formula  space group  system  theory  result
PtAs2  -  film with its surfaces parallel to the (001) planes, ~11 Å thick  DFT-PBEsol  computed VBM–CBM gap 0.0 eV
AgAuCuSn  P3m1  -  DFT-PBEsol  DOS within ~0.2 eV of EF 0.383 states/eV per atom; mean Fermi velocity ⟨vF⟩ 9.215 10⁵ m/s